NaCl-type CdS; r2SCAN+rVV10; density 6.00 g/cm³; cohesive energy 2.95 eV/atom; vs experimental value: CdS (P63mc): cohesive energy = 128 kcal/mol; CdS (hexagonal, P63mc): density = 4.8 g/cm³